compound & case & theory & remark & result \\
\hline
α-cristobalite SiO$_2$ (101) with silanol number α$_{OH}$ = 4.9 nm⁻² (single silanols) & C atom (in C9H23HfN3; bonded to 3 H and N; C-N 1.46 Å) of the adsorbed product of the step O-Hf(NEtMe)3* + H → O-Hf(NEtMe)2(NMeCHMe)* + H2 (earlier: Hf(NEtMe)4 binds at O-H and loses NEtMe as HNEtMe), adsorbed at an areal density of 0.61/nm² & HSE06 ΔSCF on r2SCAN+rVV10 geometries & not checked against measurements; the product may have lower forms & C 1s core-level shift (CLS) vs. C bonded to 3 H and N in gas-phase TEMAH, averaged over 4 such atoms 0.40 eV \\
bare β-Si3N4(0001) & C atom (bonded to O and Mo, and to N of the surface; one of 2 alike) of intact adsorbed Mo(CO)6, coverage 0.67 per nm² & PBEsol ΔSCF on r2SCAN+rVV10 geometries & not checked against measurements; the surface is metastable, as it has a lower form; at best metastable, as a reacted form is lower; less sure, as electrons probably drifted into a level that the hole pulls down & core-level C 1s binding-energy shift relative to C bonded to O and Mo in gaseous hexacarbonylmolybdenum -0.91 eV \\
hydroxylated α-Al$_2$O$_3$(0001) surface with 15.3 bridging OH groups per nm² & C atom (in C5H5Co; bonded to H, 2 C and Co; one of 5 alike) of the adsorbed product of the step O-H* + CoCp2 → O-Co(C5H5)* + CpH, adsorbed at an areal density of 0.73/nm² & HSE06 ΔSCF on r2SCAN+rVV10 geometries & not checked against measurements; the program warned about the relaxation's electronic state; the product may have lower forms & C 1s binding energy shift relative to C bonded to 4 H in gas-phase CH$_4$ -2.35 eV \\
hydroxylated monoclinic HfO2(-111), with 2.3 terminal OH and 2.3 bridging OH per nm² & C atom (in C6H14O2Ti; bonded to 3 H and C; 2.4 Å above the adsorbate-free surface's top heavy atom; one of 2 alike) of the adsorbed product of the step O-H* + O-Ti(OiPr)3* → (O)2Ti(OiPr)2* + iPrOH (earlier: Ti(OiPr)4 binds at O-H and loses OiPr as iPrOH), coverage 0.76 per nm² & PBEsol ΔSCF on r2SCAN+rVV10 geometries & not checked against measurements; the product may have lower forms & core-level C 1s binding-energy shift (relative to C bonded to 3 H and C in gaseous Ti(OiPr)4) -0.77 eV \\